Computed values

- MnRhCoAl (F$\bar{4}$3m, cubic): OFR2 density of states N(E) averaged over approximately E$_{F}$ ± 0.2 eV 0.435 states/eV per atom, average band velocity magnitude at E$_{F}$ 1.880 10⁵ m/s, spin polarisation near the Fermi level 75.93 %, maximum site-projected spin moment 3.070 μ_B
- Cd$_{4}$GeTe$_{5}$ (R$\bar{3}$m, rhombohedral): PBEsol density of states N(E) averaged over approximately E$_{F}$ ± 0.2 eV 0.294 states/eV per atom